Compound, Symmetry, System, Functional, ΔEf [eV/atom]
Ti5Ta2Si2N10, P-3m1, no spin, r2SCAN, -1.53